## short-circuited Pt(111)/wurtzite Al0.67Sc0.33N(0001)/Pt(111) capacitor, 8 cation planes thick, ordered alloy with zigzag chains of the rarer cation, fcc Pt strained to fit the film, abrupt single-domain model, with 1/3 N added for each outermost cation at its top interface, polarized away from the top interface
r2SCAN+rVV10 results
remark: not checked against measurements; includes any change in the interface's reconstruction
energy relative to the stoichiometric interface (N2 reference at 0 K, uncorrected): 0.80 eV per N added

## diamond cubic Si (space group Fd-3m), interstitial Ru, charge -1, spin 1/2, about D2d symmetry, nucleus: Si with 4 Si at 2.35 to 2.36 Å, 4.51 Å from the atom with the most spin, mean of 8 alike
PBEsol on HSE06 geometries results
∫(ρ↑ − ρ↓) dV over the atom's Voronoi cell: 0.010 electrons